First-principles data

## HfTaNbAu (space group F-43m)
HSEsol+SOC results
atomic volume: 17.8 Å3/atom